First-principles data

r2SCAN meta-GGA gives RuAcO4Br (C2/m, monoclinic) an electron effective mass me* along the c direction of 4.4 m_0 and an effective mass of electrons along the crystallographic b axis of 42 m_0. r2SCAN meta-GGA gives Rb3Nb3O6(BO3)2 (P31m) a me* (∥ ab) of 1.2 m_0 and an electron effective mass me* along the c direction of 0.52 m_0. r2SCAN meta-GGA gives Rb2Li2PdO4 (C2/m) an effective mass of electrons along the crystallographic b axis of 2.5 m_0 and an electron effective mass me* along the c direction of 2.7 m_0. r²SCAN+rVV10 gives USc2K2Se6 (C2/m, monoclinic) an electron effective mass along a of 9.4 m_0 and an effective mass of electrons along the crystallographic b axis of 11 m_0.